{"compound": "monoclinic Al5N6Sc", "space_group": "C2/m", "system": "+2% uniaxial strain along [010], other dimensions held", "method": "GGA-PBEsol", "lowest optical phonon at the zone centre (negative if imaginary) [cm⁻¹]": 237.1, "mean electronic relative permittivity": 6.156, "long-wavelength refractive index (mean over directions)": 2.481}
{"compound": "hexagonal ordered InTe0.5Se0.5", "space_group": "P63mc", "method": "DFT-LDA", "elastic constant C44 [GPa]": 7.82, "Poisson's ratio (Hill average)": 0.286}
{"compound": "cubic hafnium oxysulfide", "space_group": "P213", "method": "GGA-PBE", "Poisson's ratio (Hill average)": 0.316, "longitudinal speed of sound in a polycrystal [km/s]": 5.160, "transverse speed of sound in a polycrystal [km/s]": 2.676, "elastic Debye temperature [K]": 357.3}
{"compound": "stannic selenide", "system": "nanosheet", "method": "GGA-PBEsol", "mean electron mass [electron masses]": 0.31}